Simulation summary

Crystal, Case, Method, Remark, 10 eV total electron ionisation (EI) cross-section [Å²], 12 eV total electron ionisation (EI) cross-section [Å²], 15 eV total electron ionisation (EI) cross-section [Å²], 20 eV total electron ionisation (EI) cross-section [Å²], 30 eV total electron ionisation (EI) cross-section [Å²], 50 eV total electron ionisation (EI) cross-section [Å²]
gaseous ScH2(OH), name: dihydrido(hydroxo)scandium, binary-encounter-Bethe (BEB) theory on G0W0 levels//ωB97X-D3(BJ), not checked against measurements, 0.0518, 0.641, 1.87, 3.56, 5.50, 6.87
gaseous NbOF2, name: difluorooxoniobium, binary-encounter-Bethe (BEB) theory on G0W0 levels//ωB97X-D3(BJ), not checked against measurements, 0.0628, 0.211, 0.668, 2.19, 4.59, 6.94